Simulation summary

compound, symmetry, method, V/N [Å³ per atom]
Cr3RuAs4, P2/m, GGA-PBE, 16.6